First-principles data

Q: What does optPBE-vdW give for a neutral Ag-on-Sc antisite (14-fold site) in Sc4Ag2ZnAl (space group R-3m) (32-atom cell, from the pure elements) (remark: doubtful: it includes the strain energy of another functional's geometry)?
A: The E_form is 0.60 eV.

Q: What does DFT-PBEsol give for a neutral Al vacancy (next to 1 Ag, 6 Al and 4 Ni) in Ni2AgCuAl6 (space group P3m1) (40-atom cell, from the pure elements)?
A: The E_form is 2.11 eV.

Q: What does PET-OMat-S (machine-learned potential) give for neutral H at an interstitial site in Ti6GaSn2 (space group #157) (27-atom cell, from the pure elements)?
A: The E_form is -0.57 eV.

Task: estimate the DFT-PBEsol result for a neutral Fe antisite on the Se site in Rb2FeSe2O6 (space group #166) (44-atom cell, from the pure elements).
Answer: E_form -0.55 eV

Task: estimate the SG4 result for a neutral vacant Mg site in MgRuAs (space group #129) (24-atom cell, from the pure elements) (remark: doubtful: it includes the strain energy of another functional's geometry).
Answer: E_form 1.04 eV

Q: What does DFT-PBEsol give for a neutral Al antisite on the P site (site 1 of 2) in Al3NP2 (space group #186) (48-atom cell, from the pure elements) (remark: doubtful)?
A: The E_form is 3.57 eV.

Q: What does DFT-PBEsol give for a neutral He interstitial in Cr3N (space group P312) (24-atom cell, N-rich)?
A: The E_form is 3.62 eV.

Q: What does DFT-HSE06 give for neutral interstitial Ca in CaPd2Sn (space group #194) (32-atom cell, from the pure elements) (remark: doubtful: it includes the strain energy of another functional's geometry)?
A: The E_form is 0.54 eV.